DFT results

At the MS0 level, a (100) slab of MgLaZn2In intermetallic in I-4m2, no. 119 (6.6 Å film) (remark: doubtful: it includes the strain energy of another functional's geometry) shows a surface energy of 1.11 J/m2.
At the HSE06 hybrid DFT level, a (10-10) slab of MgScCu2 intermetallic in P63/mmc, no. 194 (11.4 Å film) (remark: doubtful: it includes the strain energy of another functional's geometry) shows a surface energy of 1.59 J/m2.
According to GGA-PBEsol, a (110) slab of Sc4SbBi3 in P2/c, no. 13 (10.6 Å film) has a surface energy of 0.87 J/m2.
At the MACE-MPA-0 (machine-learned potential) level, a (001) slab of CoNi5 intermetallic in P2/m, no. 10 (12.0 Å film) shows a surface energy of 2.13 J/m2.